{"compound": "shorted metal-ferroelectric-metal structure of Pca2_1 Hf₀.₅Zr₀.₅O₂(001) with Ti-terminated TiN(111) as top and bottom electrodes", "system": "8 cation planes thick, ordered alloy, rock-salt TiN strained to fit the film, abrupt single-domain model, polarization counted from cubic fluorite, polarized from bottom to top, with one O vacancy between cation planes 2 and 3 from the bottom, on a site that is fourfold in the bulk, one per 79 Å², neutral cell", "method": "r2SCAN+rVV10", "remark": "not checked against measurements; the film became distorted at an interface", "distance from the emptied site to the nearest Zr (after relaxation) [Å]": 2.09, "distance from the emptied site to the nearest O (after relaxation) [Å]": 2.46, "distance from the emptied site to the nearest Hf (after relaxation) [Å]": 2.22}